Computed values

(0001) face of beta-Si₃N₄ carrying 6.0 NH₂ sites and 6.0 NH sites per nm², band of the N-N stretch of NH2 bonded to N (mixed with the skeletal bend at Mo bonded to four F and two N; one mode per cell) at the reacting site after the step N-MoF5* + N2H4 → N-MoF4(NHNH2)* + HF (earlier: MoF6 binds at N-H and loses F as HF; one surface proton had also moved), simulation cell of 1.5 nm² by GGA-PBEsol (remark: not checked against measurements; the product may have lower forms) => surface-normal component of the infrared intensity per cell 15 km/mol
alpha-cristobalite SiO₂ (101) surface carrying 4.9 × 10¹⁴ single silanols/cm², band of the O-H stretch of hydrogen-bonded OH bonded to Si (the lower in wavenumber of 2 such; one mode per cell) at the reacting site after the step O-H* + SiMe2(NMe2)2 → O-SiMe2(NMe2)* + HNMe2, simulation cell of 1.6 nm² by GGA-PBEsol (remark: not checked against measurements; the product may have lower forms; rough, from few k-points) => per-cell infrared absorption intensity summed over x and y in the surface plane 1500 km/mol
H-covered Si(001)-2×1, band of the Ge-B stretch of BH2 bonded to two Ge (mixed with the skeletal bend at GeH bonded to B, Ge and two Si; the higher in wavenumber of 2 such; one mode per cell) at the reacting site after the step BH3(g) + H* → BH2* + H2(g) (at a surface Ge atom next to Ge), 2.4 nm² cell by r2SCAN+rVV10 (remark: not checked against measurements; this method's intensities are noisy on Si and Ge, and weak ones by twofold or more; the product may have lower forms) => surface-normal component of the infrared intensity per cell 0.1 km/mol
hydroxylated α-Al2O3(0001), with 15.3 bridging OH per nm², band of the O-H stretch of OH bonded to two Al (the lower in wavenumber of 2 such; 3 modes per cell) at the reacting site before the step O-H* + MoF6 → O-MoF5* + HF, 1.4 nm² cell by r2SCAN+rVV10 (remark: not checked against measurements) => surface-normal component of the infrared intensity per cell 23 km/mol
clean (-111) facet of m-HfO₂, band of the skeletal bend at N bonded to two C and two Hf (mixed with the rock of CH3 bonded to N; the higher in wavenumber of 2 such; one mode per cell) at the reacting site after the step SiMe3(NMe2) → SiMe3* + NMe2*, simulation cell of 1.3 nm² by GGA-PBEsol (remark: not checked against measurements; the product may have lower forms) => surface-normal component of the infrared intensity per cell 2.4 km/mol
NH₂/H-terminated AlN(10-10) (one NH₂ on each surface Al, one H on each surface N), band of the umbrella of CH3 bonded to N (mixed with the antisymmetric deformation of CH3 bonded to N; 6 modes per cell) at the reacting site after the step N-H* + Hf(NMe2)4 → N-Hf(NMe2)3* + HNMe2, simulation cell of 0.9 nm² by GGA-PBEsol (remark: not checked against measurements; the product may have lower forms; rough, from few k-points) => per-cell infrared absorption intensity summed over x and y in the surface plane 8.6 km/mol